Calculations on RhCu<sub>2</sub>Al<sub>3</sub> in Cmmm with MACE-MPA-0 (machine-learned potential) yield a lowest ω<sub>opt</sub>(Γ) (< 0 if imaginary) of 44.47 cm⁻¹. With r2SCAN+SOC, we obtain for Zr<sub>2</sub>S in P-3m1 a density of states N(E) averaged over approximately E<sub>F</sub> ± 0.4 eV of 0.435 states/eV per atom.